Q: What does r2SCAN+rVV10 give for the reaction HCl(g) → HCl(surface, split or whole) on HCl-treated amorphous InGaZnO4 (bare before treatment, 0.9 HCl/nm² adsorbed) (A = 1.16 nm² per surface cell) (remark: not checked against measurements; one patch of a glass that a learned potential made)?
A: The mean differential reaction energy over the range from zero to this coverage is -2.62 eV.

Task: estimate the HSE06 ΔSCF on r2SCAN geometries result for a Ga atom (neighbours O at 1.82, 1.82, 1.84 and 1.96 Å; nearest metal Zn at 2.95 Å; 2.44 Å from the defect) at interstitial H (charge +1; as a hydroxyl; nearest metals Ga at 2.4 Å, In at 2.7 Å, In at 2.7 Å, Ga at 2.9 Å and Ga at 3.1 Å) in amorphous In-Ga-Zn oxide (In:Ga:Zn = 4:1:1) (remark: not checked against measurements; a learned potential made the glass; without the cell's charged background, about 0.2 eV higher per unit of positive charge).
Answer: ΔBE(Ga 2p) relative to the Ga mean in the defect-free film 0.33 eV

Task: estimate the optB88-vdW//rev-vdW-DF2 result for the reaction CH3CH2C(O)CHCCHC* + O* → CH3CHC(O)CHCCHC* + OH* on Ru(0001) (remark: not checked against measurements).
Answer: energy change of the surface reaction, each species adsorbed on its own 0.54 eV

Q: What does HSE06-D3//r2SCAN+rVV10 give for V(NMe2)4 adsorbed on α-cristobalite SiO2(101) with 4.9 single silanols per nm² (molecular adsorbate, areal density 0.61 nm⁻²) (remark: the same calculation in r2SCAN+rVV10 missed its lab check; at best metastable, as a reacted form is lower in r2SCAN+rVV10)?
A: The E_slab+ads − E_slab − E_ads,free is -0.99 eV.

Task: estimate the r2SCAN on HSE06 geometries result for a complex of oxygen on the nitrogen site and a vacant nitrogen site in beta-Si3N4 [P6_3/m] (charge +1, spin 1/2, on the N site with 3 Si at a mean 1.73 Å and the N site with 3 Si at a mean 1.74 Å, about Cs symmetry, nucleus: Si with 3 N at 1.71 Å, 2.51 Å from the atom with the most spin) (remark: this charge is never the stable one).
Answer: spin density integrated over the atom's Voronoi cell 0.218 electrons

Q: What does r2SCAN-D4/SMD//B3LYP-D4 give for the aqueous cleavage of the Si-N bond of SiH2(NH2)-NHSiH3 (a cluster model of hydrogen-rich nitride or polysilazane) by HF2⁻ (3 further explicit waters, etchant at 1 mol/L, associative path) (remark: this method missed its lab check; no saddle was found, so a constrained structure stands in for it)?
A: The G(TS4) − G(separated reactants) for Si-N cleavage at 25 °C is -8.7 kJ/mol.

Task: estimate the PW6B95-D3(BJ)//ωB97X-D3(BJ) result for the gas-phase reaction MoOF4 + Si(NH2)3 → MoF4 + Si(O)(NH2)3 (second reactant: a molecular model of a K centre, which is a threefold Si with an unpaired electron; surface modeled: silicon nitride) (remark: not checked against measurements; the pair has a much lower bound form, so the molecule may stay on the site instead).
Answer: ΔrH(298 K) 46.4 kJ/mol

Task: estimate the HSE06 on r2SCAN geometries result for a Ga atom (bonded to 4 O; to 5 O without the defect; 1.98 Å from the defect) at an O vacancy (charge +2; the missing O was bonded to 1 In, 1 Ga and 2 Zn; nearest metals Ga at 2.0 Å, Zn at 2.1 Å, Zn at 2.6 Å, In at 2.7 Å and Zn at 3.2 Å) in amorphous In-Ga-Zn oxide (In:Ga:Zn = 1:1:4) (remark: such values missed their lab check; a learned potential made the glass; includes a lasting rearrangement of the glass).
Answer: ⁷¹Ga quadrupole coupling constant (C_Q) 19.5 MHz

Task: estimate the ωB97M-V/SMD//B3LYP-D4 result for the aqueous cleavage of the Si-Si bond of Si(SiH3)(PH2)(OH)-SiH3 (a cluster model of silicon with phosphorus) by OH⁻ (explicit solvation by 3 further H2O, 1 mol dm⁻³ etchant, by an associative mechanism) (remark: this method missed its lab check).
Answer: reactant-complex free energy at 25 °C, referenced to the free reactants -17.7 kJ/mol, G(TS1) − G(separated reactants) for Si–O formation at 25 °C 40.4 kJ/mol, relative free energy ΔG of the adduct IM1 at 25 °C (separated reactants taken as zero) 0.3 kJ/mol, ΔG‡ of TS2 (Si–Si scission, 25 °C) measured from the separated reactants 18.3 kJ/mol, ΔG(IM2) relative to isolated reactants (bond cleaved, new group on central atom, T = 25 °C) -5.9 kJ/mol and Gibbs free energy of TS3 (H transfer) relative to the separated reactants at 25 °C -0.4 kJ/mol

Task: estimate the r2SCAN + Boltzmann transport with a constant mean free path result for Cd2PtBa [Cmcm] (at the r2SCAN equilibrium geometry, lattice constants ordered a < c < b) (remark: this method missed its lab check; the bands' parts of the mean Hall coefficient nearly cancel, so unequal scattering could change even its sign; so anisotropic that a polycrystal's value can lie far from the mean).
Answer: apparent charge-carrier density from the modulus of the mean Hall constant at 295 K 4.00 ×10²² cm⁻³ and μ_Hall/ℓ (T = 295 K, MFP ℓ in nm) 0.790 cm²/(V s)

Q: What does ωB97M-V//r2SCAN+rVV10 with a CCSD(T) cluster correction give for the reaction GeH2(g) + H* → GeH3* (insertion in a surface bond) at a surface Ge atom on H-terminated Ge(111) (lateral cell area of 1.25 nm²) (remark: not checked against measurements)?
A: The reactant adsorption energy (negative if bound) is -0.63 eV and the reaction energy ΔE, separated reactants → product is -2.25 eV.

Q: What does r2SCAN give for ruthenium diffusion by exchange with a vacancy in Ta2C [P-3m1] (on the Ta sublattice, in a pair with one Ta vacancy) (remark: this method missed its lab check; a structure wasn't relaxed in its final electronic state)?
A: The diffusion activation energy at constant vacancy concentration is 2.70 eV.

Task: estimate the PBEsol result for site-exchange disorder in AlNi [Pm-3m] (degree of long-range order η = 0.51, 1 for perfect order, 0 for a random alloy) (remark: a cell changed shape, which a film might not allow).
Answer: mass density 5.84 g/cm^3 and volumetric strain with respect to the ideal crystal with an equal number of sites (error bar of at least 0.5 percentage points) 4.4 %

Task: estimate the r2SCAN + spin-orbit coupling + Boltzmann transport with a constant mean free path result for W2As3 [C2/m] (structure optimized with r2SCAN, axes chosen so that a > c > b) (remark: not checked against measurements).
Answer: Δρ⊥/ρ0 (orbital, averaged over three axes, Bλ = 100 T·nm) 1.7 %, Δρ⊥/ρ0 (orbital, averaged over three axes, Bλ = 1000 T·nm) 71 %, orbital LMR at B × MFP = 100 T nm (mean of three axes) 0.84 % and orbital LMR at B × MFP = 1000 T nm (mean of three axes) 26 %

Q: What does PBE0-D4//rev-vdW-DF2 give for solid Ga(PMe3)Cl3 (molecular crystal, space group P21/m, Z = 2 in the primitive cell, hypothetical structure based on the Al analogue) (remark: the same calculation in rev-vdW-DF2 missed its lab check on differences between like compounds)?
A: The electronic energy change on sublimation (no vibrational terms) is 123.2 kJ/mol, the enthalpy change on sublimation at 298 K is 118.4 kJ/mol and the D4 dispersion contribution to the static sublimation energy is 87.2 kJ/mol.

Q: What does optB88-vdW//rev-vdW-DF2 give for CF2O* → CF2* + O* on W(110) (remark: not checked against measurements)?
A: The energy change of the surface reaction, each species adsorbed on its own is -1.18 eV.

Q: What does HSE06 ΔSCF on r2SCAN+rVV10 geometries give for a C atom (bonded to 2 H and O, and to Si of the surface) of intact adsorbed HCHO on clean (100) surface of silicon with p(2×2) ordering of buckled dimers (areal coverage of 0.85 per square nanometer)?
A: The C 1s binding energy (referenced to the vacuum level of the adsorbate-free surface, calibrated to one measured line) is 290.17 eV.

Task: estimate the HSE06 result for charge-compensated Y/Gd co-doped polar orthorhombic HfO2 (Pca2_1) with Y on 6.25% and Gd on 6.25% of cation sites and vacancies on 3.12% of O sites (fully relaxed, one Hf28Y2Gd2O62 special quasirandom structure (SQS), single-domain, x_1 along the long axis and x_3 along P, with P referenced to fluorite) (remark: not checked against measurements).
Answer: piezoelectric tensor component d33 -0.9 pm/V, piezoelectric tensor component d31 -1.1 pm/V, piezoelectric tensor component d32 -2.0 pm/V, piezoelectric tensor component d15 0.2 pm/V, piezoelectric tensor component d24 6.9 pm/V and effective piezoelectric coefficient d33,f of a clamped film along c -1.83 pm/V

Task: estimate the PBE0-D3(BJ) on r2SCAN+rVV10 geometries result for the reaction Si-C + NH3 → Si-NH2 + H-C of one molecule with one Si-C bond in amorphous SiBCN with 8 at.% H (Si28B24N54C8H10 model) (for one 1.93 Å Si–C bond selected for low transition-state energy, attacked Si coordinated by 3 N and 1 C, leaving C by 2 B and 2 Si, at 95°, 112° and 129° to the breaking bond) (remark: the glass is a bond-switching model; this glass's gap and easiest reactions may be those of defects).
Answer: calculated Γ-point band gap of the cell before the molecule is introduced 4.30 eV, calculated supercell band gap at Γ with the unreacted molecule nearby 4.26 eV, calculated E_LUMO − E_HOMO at Γ for the TS cell 3.89 eV and calculated supercell band gap at Γ in the product state 4.27 eV

Task: estimate the r2SCAN on HSE06 geometries result for a vacancy of Si in zinc-blende SiGe [F-43m] (an ordered alloy, charge -2, spin 1, about C3v symmetry, nucleus: Ge with 4 Si at 2.40 to 2.41 Å, 4.1 Å from the atom with the most spin, mean of 3 alike) (remark: the ground state is unsure; the isotropic part lacks core polarization).
Answer: a_iso(⁷³Ge) -4.17 MHz and ⁷³Ge dipolar hyperfine constant T (A∥ = a_iso + 2T) -0.74 MHz

Task: estimate the RPBE//rev-vdW-DF2 result for the reaction HCN* → CN* + H* on Co/Si-terminated CoSi(100).
Answer: activation energy (Ea) relative to the adsorbed reactant state 0.65 eV and transition-state energy relative to the gas-phase reactant -0.02 eV

Q: What does r2SCAN + Boltzmann transport with a constant relaxation time give for SnNi3 [Pmmn] (at the r2SCAN equilibrium geometry, lattice constants ordered a < c < b) (remark: this method missed its lab check on Hall coefficients for a constant mean free path; the mean Hall coefficient's sign depends on the scattering that is assumed)?
A: The low-field Hall coefficient R0 for H ∥ a at T = 295 K is 0.132 ×10⁻¹⁰ m³/C, the ordinary Hall coefficient R0 at 295 K in a weak field parallel to b (negative for electron-like carriers) is -0.206 ×10⁻¹⁰ m³/C, the normal Hall coefficient at 295 K in a weak magnetic field parallel to c (negative for n-type conduction) is 0.497 ×10⁻¹⁰ m³/C and the direction-averaged ordinary low-field Hall coefficient RH at 295 K (negative for electrons) is 0.141 ×10⁻¹⁰ m³/C.

Q: What does HSE06 give for a threefold-coordinated N with a dangling bond (bonded to three Ga) near the Si3N4/GaN(1-100) interface (1.0 Å into the GaN from interface 2, total charge 0, reaction: N• + H2 → N-H + H) (remark: one path at one site in one model; not checked against measurements)?
A: The relative energy of the final state (zero: separated neutral dangling bond and H2 gas molecule) is -0.03 eV and the reaction energy at infinite separation of reactants and products is -0.17 eV.

Q: What does r2SCAN+rVV10 give for methanol adsorbed on clean TiN(100) (molecular adsorbate, areal density 0.86 nm⁻²) (remark: the program warned about an electronic state)?
A: The surface preparation energy (distortion to the adsorption geometry) is 0.05 eV, the ΔE_def of the adsorbate is 0.01 eV, the adsorbate-surface interaction energy E_int at the adsorbed geometry is -0.90 eV, the dispersion component of the adsorption energy from the nonlocal correlation functional is -0.21 eV, the ΔZPE of adsorption is 0.06 eV and the highest-frequency harmonic mode of the adsorbate is 3694 1/cm.